First-principles data

BaCu2GeS4 (space group P3121), biaxial ε∥ = -0.8%, (0001) plane / DFT (PBEsol) / E(ε) − E(0) 0.977 meV atom⁻¹ / mean biaxial stress (tension positive) -0.941 GPa
strontium calcium sulfide (SrCaS2) (space group R-3m), +3% biaxial strain parallel to (10-10), zero out-of-plane strain / PET-MAD-S 1.6 (machine-learned potential) / E(ε) − E(0) 18.35 meV atom⁻¹ / mean biaxial stress (tension positive) 3.619 GPa